Calculated properties

* (101) surface of α-cristobalite SiO2 with a single-silanol density of 4.9 nm⁻², C atom (in C8H21HfN2; bonded to 2 H, N and C; C-N 1.45 Å, C-C 1.53 Å) of the adsorbed product of the step O-Hf(NEt2)3* → O-HfH(NEt2)2* + EtN=CHMe (earlier: Hf(NEt2)4 binds at O-H and loses NEt2 as HNEt2), adsorbate coverage of 0.61 per nm²: HSE06 ΔSCF on r2SCAN+rVV10 geometries (remark: not checked against measurements; the product may have lower forms) core-level C 1s binding-energy shift (relative to C bonded to 2 H, N and C in gaseous Hf(NEt2)4, a mean over 8 such atoms) 0.53 eV